Computed values

With r²SCAN+U+rVV10, we obtain for Cs2NiAuBr6 (I4/mmm) a net magnetic moment μ of 0.00 μB/atom. Calculations on Fe2RuGa (F-43m) with r2SCAN yield a net magnetic moment μ of 1.50 μB/atom. Calculations on CaCrAs2 (R-3m) with r2SCAN yield a net magnetic moment μ of 0.00 μB/atom. With r²SCAN+U, we obtain for NaLi3CrSbO6 (C2) a net magnetic moment μ of 0.00 μB/atom. Calculations on C20H16N14Ni (P-1) with r²SCAN+rVV10 yield a net magnetic moment μ of 0.04 μB/atom. With r2SCAN, we obtain for Ni3Pd2Se8 (C2/m) a net magnetic moment μ of 0.00 μB/atom. Calculations on Nb3Fe (P2_1/m) with r2SCAN yield a net magnetic moment μ of 0.09 μB/atom. Calculations on Na2ZnCoF7 (Imma) with r²SCAN+U yield a net magnetic moment μ of 0.00 μB/atom. With r²SCAN+rVV10, we obtain for Rb3KNp2Se6 (C2/m) a net magnetic moment μ of 0.00 μB/atom. With r2SCAN, we obtain for La5Zn2Bi (I4/mcm) a net magnetic moment μ of 0.07 μB/atom. With r2SCAN, we obtain for Fe5Rh6Zn (Immm) a net magnetic moment μ of 1.89 μB/atom. With r2SCAN, we obtain for K2ZrIrO6 (Fm-3m) a net magnetic moment μ of 0.00 μB/atom. With r2SCAN, we obtain for Ti3FeCo2 (P-3m1) a net magnetic moment μ of 0.30 μB/atom. Calculations on Sc2V2O7 (Fd-3m) with r²SCAN+U yield a net magnetic moment μ of 0.18 μB/atom. With r2SCAN, we obtain for Mg2CrRh3 (Cmmm) a net magnetic moment μ of 0.00 μB/atom. Calculations on Ru2CrGa (P4/mmm) with r2SCAN yield a net magnetic moment μ of 0.00 μB/atom. With r2SCAN, we obtain for Y3Sc7 (C2/m) a net magnetic moment μ of 0.00 μB/atom. Calculations on CoNi5Pd2 (Immm) with r2SCAN yield a net magnetic moment μ of 0.77 μB/atom. With r2SCAN, we obtain for V6IrAu (Pm-3) a net magnetic moment μ of 0.00 μB/atom. With r²SCAN+rVV10, we obtain for Cs2FeGaS4 (C2) a net magnetic moment μ of 0.00 μB/atom. With r2SCAN, we obtain for AgCu2GeF8 (P-1) a net magnetic moment μ of 0.08 μB/atom. Calculations on Sc2MgMn (P4/mmm) with r2SCAN yield a net magnetic moment μ of 0.70 μB/atom. Calculations on Tl4VF7 (C2/m) with r²SCAN+U yield a net magnetic moment μ of 0.00 μB/atom. Calculations on NiTiVS4 (Imma) with r2SCAN yield a net magnetic moment μ of 0.14 μB/atom. Calculations on Rb2TlPbF6 (C2) with r2SCAN yield a net magnetic moment μ of 0.00 μB/atom. Calculations on V2ZnN (P6_3/mmc) with r2SCAN yield a net magnetic moment μ of 0.00 μB/atom. Calculations on La6OsO12 (R-3) with r2SCAN yield a net magnetic moment μ of 0.11 μB/atom. Calculations on Y4Al2P (C2/m) with r2SCAN yield a net magnetic moment μ of 0.21 μB/atom. With r2SCAN, we obtain for BaAlF6 (Fm-3m) a net magnetic moment μ of 0.00 μB/atom. Calculations on Eu2VMoO6 (P-1) with r²SCAN+U yield a net magnetic moment μ of 0.00 μB/atom. With r²SCAN+U, we obtain for SrCa3V4O12 (Pm) a net magnetic moment μ of 0.00 μB/atom. With r²SCAN+U, we obtain for CuSeO4·H2O (P-1) a net magnetic moment μ of 0.11 μB/atom.